Computed values

- SrGa2P2 (space group #166): r2SCAN meta-GGA maximum polar-mode LO frequency ωLO 345 cm^-1
- TlCuHfS3 (space group #63): r2SCAN meta-GGA maximum polar-mode LO frequency ωLO 323 cm^-1
- BaBi2O4 (space group C2/m): r2SCAN and r2SCAN+rVV10 maximum polar-mode LO frequency ωLO 673 cm^-1
- ZnInAsSe (space group R3m): r2SCAN and r2SCAN+rVV10 maximum polar-mode LO frequency ωLO 254 cm^-1
- RbSnIO6 (space group P6322): r2SCAN meta-GGA maximum polar-mode LO frequency ωLO 709 cm^-1
- Ag2GaBS4 (space group #82): r2SCAN meta-GGA maximum polar-mode LO frequency ωLO 629 cm^-1
- K2NaGaAs2 (space group #72): r2SCAN and r2SCAN+rVV10 maximum polar-mode LO frequency ωLO 233 cm^-1
- SrIn2O4 (space group Fd-3m): r2SCAN meta-GGA maximum polar-mode LO frequency ωLO 561 cm^-1
- Zn2Sn3O8 (space group C2/m): r2SCAN meta-GGA maximum polar-mode LO frequency ωLO 669 cm^-1
- SrZrF6 (space group #67): r2SCAN meta-GGA (remark: has imaginary modes) maximum polar-mode LO frequency ωLO 612 cm^-1
- trirutile Cr2WO6: PBEsol+U maximum polar-mode LO frequency ωLO 781 cm^-1
- Ba3MnTa2O9 (space group #164): r2SCAN+U and HSE06 maximum polar-mode LO frequency ωLO 816 cm^-1
- SrRu2O6 (space group P63/mcm): r2SCAN and HSE06 maximum polar-mode LO frequency ωLO 711 cm^-1
- CdGe2O5 (space group P-1): r2SCAN meta-GGA maximum polar-mode LO frequency ωLO 846 cm^-1
- BaSrSn (space group #62): r2SCAN meta-GGA maximum polar-mode LO frequency ωLO 137 cm^-1
- Sr5Zr3F22 (space group P21212): r2SCAN meta-GGA maximum polar-mode LO frequency ωLO 558 cm^-1